HSE06 hybrid DFT predicts that neutral Sn on the Se site (3-fold site) in Cr4SnSe8 in #216 (supercell size: 26 atoms) has a density of electronic states g(E) within roughly 0.4 eV on either side of the Fermi level of 0.181 states/eV per atom, a spin polarisation near the Fermi level of -15.78 %, a cell spin magnetic moment of 25.44 μB and a maximum spin magnetic moment on a single atom of 3.363 μB.
BLYP gives CoNi3Si4 in #26 a density of electronic states g(E) within roughly 0.4 eV on either side of the Fermi level of 0.284 states/eV per atom.
DFT-LDA predicts that S replacing Se in Sc4BiTe2Se in #10 (1 out of 4) has a density of electronic states g(E) within roughly 0.4 eV on either side of the Fermi level of 0.532 states/eV per atom.
r2SCAN meta-GGA predicts that Mg2Rh2Si in #127 has a density of electronic states g(E) within roughly 0.4 eV on either side of the Fermi level of 0.383 states/eV per atom.
AM05 gives MgLa2Au3Ga4 in #115 a density of electronic states g(E) within roughly 0.4 eV on either side of the Fermi level of 0.517 states/eV per atom.
HSE06 hybrid DFT gives a neutral vacant Al site (site 2 of 3) in Sr2AuAg3Al4 in #115 (supercell size: 30 atoms) a density of electronic states g(E) within roughly 0.4 eV on either side of the Fermi level of 0.423 states/eV per atom.
DFT (PBEsol) gives Nb8RuIr3Co12 in #166 a density of electronic states g(E) within roughly 0.4 eV on either side of the Fermi level of 1.464 states/eV per atom.
MVS predicts that Hf3PTe3 in P21/m has a density of electronic states g(E) within roughly 0.4 eV on either side of the Fermi level of 0.322 states/eV per atom.
DFT-LDA predicts that a neutral vacant Au site (site 6 of 7) in PdAu14In in #38 (supercell size: 32 atoms) has a density of electronic states g(E) within roughly 0.4 eV on either side of the Fermi level of 0.282 states/eV per atom.
WC gives a neutral N vacancy in HfZr3CN3 in Pm-3m (32-atom cell) a density of electronic states g(E) within roughly 0.4 eV on either side of the Fermi level of 0.315 states/eV per atom.
r²SCAN+SOC predicts that a neutral Pt vacancy (site 1 of 5) in Pt5Ag7 in Pm (36-atom cell) has a density of electronic states g(E) within roughly 0.4 eV on either side of the Fermi level of 0.471 states/eV per atom.
WC gives Pt replacing Au in Mg2Y3Au2AgIn in #8 (1 out of 6) a density of electronic states g(E) within roughly 0.4 eV on either side of the Fermi level of 0.674 states/eV per atom.
HSEsol gives Hf2V3Pt in R-3m a density of electronic states g(E) within roughly 0.4 eV on either side of the Fermi level of 0.569 states/eV per atom.
r2SCAN meta-GGA gives a neutral native Ir interstitial in LaZr2Ir2 in #139 (supercell size: 25 atoms) a density of electronic states g(E) within roughly 0.4 eV on either side of the Fermi level of 0.674 states/eV per atom.
r2SCAN meta-GGA predicts that As replacing P in W3P in #5 (1 out of 8) has a density of electronic states g(E) within roughly 0.4 eV on either side of the Fermi level of 0.578 states/eV per atom.
vdW-DF-C09 predicts that Se replacing S in 1T-niobium disulfide in #164 (x_Se = 12.5%) has a density of electronic states g(E) within roughly 0.4 eV on either side of the Fermi level of 0.515 states/eV per atom.
r2SCAN meta-GGA predicts that Au replacing Ni (site 2 of 4) in IrNi2CuAl4 in #25 (x_Au = 12.5%) has a density of electronic states g(E) within roughly 0.4 eV on either side of the Fermi level of 0.303 states/eV per atom.
HSE03 gives neutral Bi on the Rh site in RhPt2Bi4 in #12 (supercell size: 28 atoms) a density of electronic states g(E) within roughly 0.4 eV on either side of the Fermi level of 0.431 states/eV per atom.
optB88-vdW predicts that Cd substituting for Al in Nb5Al in C2/m (1 in 4) has a density of electronic states g(E) within roughly 0.4 eV on either side of the Fermi level of 0.943 states/eV per atom.
HSEsol predicts that Cs4O5At in #79 (remark: doubtful: the average over energy may be far from the value at the Fermi level itself, and can even change the other way) has a density of electronic states g(E) within roughly 0.4 eV on either side of the Fermi level of 0.269 states/eV per atom.
r2SCAN meta-GGA gives a neutral vacant La site (6-fold site) in La5Ga2Sn in #140 (supercell size: 32 atoms) a density of electronic states g(E) within roughly 0.4 eV on either side of the Fermi level of 0.902 states/eV per atom.
SOGGA11 gives NiCu15 in #187 a density of electronic states g(E) within roughly 0.4 eV on either side of the Fermi level of 0.380 states/eV per atom.
HSE06 hybrid DFT predicts that neutral Al on the Rh site (site 1 of 2) in Rh3CuAl4 in #47 (supercell size: 32 atoms) has a density of electronic states g(E) within roughly 0.4 eV on either side of the Fermi level of 0.273 states/eV per atom.
HSE06 hybrid DFT predicts that Sr substituting for Np in NpAl2 in Fd-3m (12.5% Sr) has a density of electronic states g(E) within roughly 0.4 eV on either side of the Fermi level of 0.575 states/eV per atom, a spin polarisation near the Fermi level of 33.99 %, a cell spin magnetic moment of 30.83 μB and a maximum spin magnetic moment on a single atom of 3.961 μB.
optB88-vdW predicts that Pb substituting for Mo (6-fold site) in Mo5Ge3 in C2/c (1 in 20) has a density of electronic states g(E) within roughly 0.4 eV on either side of the Fermi level of 0.718 states/eV per atom.
optPBE-vdW predicts that Sn replacing Si (site 2 of 3) in CoSi4 in #152 (1 out of 24) has a density of electronic states g(E) within roughly 0.4 eV on either side of the Fermi level of 0.230 states/eV per atom.
r²SCAN+rVV10 gives Re substituting for Mn in W2MnB2 in P4/mbm (1 in 6) (remark: not the ground state) a density of electronic states g(E) within roughly 0.4 eV on either side of the Fermi level of 0.368 states/eV per atom, a spin polarisation near the Fermi level of -7.07 %, a cell spin magnetic moment of 11.89 μB and a maximum spin magnetic moment on a single atom of 2.485 μB.
r2SCAN meta-GGA predicts that LaPt4Zn6 in #187 has a density of electronic states g(E) within roughly 0.4 eV on either side of the Fermi level of 0.340 states/eV per atom.
SCAN+rVV10 predicts that As replacing S (site 2 of 8) in Hf4ZrS8Te2 in #156 (1 out of 24) has a density of electronic states g(E) within roughly 0.4 eV on either side of the Fermi level of 0.202 states/eV per atom.
r2SCAN meta-GGA predicts that a neutral S vacancy (site 1 of 4) in Hf3Zr2S8Te2 in P-3m1 (45-atom cell) has a density of electronic states g(E) within roughly 0.4 eV on either side of the Fermi level of 0.298 states/eV per atom.
DFT (PBEsol) predicts that ScZrCoZn in F-43m has a density of electronic states g(E) within roughly 0.4 eV on either side of the Fermi level of 0.812 states/eV per atom.
DFT (PBEsol) gives a neutral vacant Ni site in NiCu in #194 (supercell size: 36 atoms) (remark: doubtful) a density of electronic states g(E) within roughly 0.4 eV on either side of the Fermi level of 1.144 states/eV per atom and a cell spin magnetic moment of 3.456 μB.